With DFT (r2SCAN), we obtain for an α-In2Se3-type monolayer of In2Se3 (at -2% biaxial strain, in a form that is polar, but stacked as AbBaC, on the polar form's lattice) (remark: not checked against measurements) an energy relative to the polar form of 9.11 meV per 5-atom cell. With r2SCAN+rVV10, we obtain for an α-In2Se3-structured Ga2Se3 single layer (at -4% biaxial strain, in a form that is polar, but stacked as AbBaC, on the polar form's lattice) (remark: not checked against measurements) an energy relative to the polar form of 17.50 meV per 5-atom cell. With DFT (r2SCAN), we obtain for an α-In2Se3-structured In2S3 single layer (in a form with sixfold metals and the middle anion centred (AbCaB), on the polar form's lattice) (remark: not checked against measurements) an energy relative to the polar form of 77.23 meV per 5-atom cell.